Calculated properties

amorphous SiO2 surface with an OH density of 4.1 nm⁻², tricarbonyl(cycloheptatriene)molybdenum adsorbed on a full inhibitor layer of acetic acid (bound by AcOH + OH* → C2H3O2* + H2O; 3.4 per nm²), 1.45 nm² surface unit cell, gas-phase pressure of 10 Pa by transition-state theory on r2SCAN+rVV10 (remark: not checked against measurements; one patch of a glass that a learned potential made; the slab has a lower form; with estimated vibrations) -> log10 θ_eq of the intact molecule at 250 °C, neglecting reactions -7.6
Ru(0001), with a quarter layer of O in hcp hollows (2×2), C atom (in C6H6Mo; bonded to H, 2 C and Mo; one of 6 alike) of reacted Mo(C6H6)2 (split into C6H6Mo (on O and Ru) and C6H6 (with no bond to the surface)), coverage 0.99 per nm² by PBEsol ΔSCF on r2SCAN+rVV10 geometries (remark: its lab check passed, but had no case like this; other products may be lower) -> Fermi-referenced C 1s XPS binding energy calibrated to a single measured peak 284.61 eV
amorphous InGaZnO4, O atom (bonded to 2 In, 1 Ga and 1 Zn at 1.94 to 2.28 Å), defect-free, quenched sample 2 by r2SCAN (remark: such values missed their lab check; a learned potential made the glass; the sign means little, as η is near 1) -> C_Q (e²qQ/h) of ¹⁷O 2.00 MHz, asymmetry η_Q of the quadrupole coupling tensor 0.92
bare (110)-oriented molybdenum surface, ordered monolayer of the phosphonic acid C18H39O3P (R-PO(OH)2 → RPO3* + H2, R = octadecyl), 4.77 molecules per square nanometre, with 1 in the computational cell by r2SCAN+rVV10 on rev-vdW-DF2 geometries (remark: not checked against measurements) -> per-molecule reaction energy ΔE_r (from the uncoated surface and gaseous reactant, ΔE_r < 0 favorable) -4.84 eV, work function Φ of the uncoated substrate 4.76 eV
suspended 5-cation-layer-thick membrane cut parallel to the (110) plane of polar orthorhombic HfO2 (Pmn2_1), orientation given for a 3.4 × 5.1 × 3.8 Å bulk cell, uncapped film at its equilibrium in-plane lattice constants, areas referred to the as-cut film by r2SCAN+rVV10 (remark: not checked against measurements; the film left that phase as it relaxed, and what it became depends on the search) -> average Bader charge per cation in cation layer 1 from each surface, both sides averaged 2.67 e, average Bader charge per cation in cation layer 2 from each surface, both sides averaged 2.68 e, average Bader charge per cation in cation layer 3 from each surface, both sides averaged 2.67 e
2×1-reconstructed Si(100) slab with both atoms of every dimer singly H-terminated, surface Si atom (bonded to 3 Si, and to B of the adsorbate; level with the adsorbate-free surface's top heavy atom) beside the adsorbed product of the step Si-H* + B2H6 → Si-B2H5* + H2, at a coverage of 0.85/nm² by PBEsol ΔSCF on r2SCAN+rVV10 geometries (remark: its lab check passed, but had no case like this; the product may have lower forms) -> Si 2p3/2 core-level binding energy (CLBE, from the surface's pre-adsorption vacuum level, aligned to one measured peak) 104.01 eV, Si 2p3/2 binding energy shift relative to the substrate peak 0.02 eV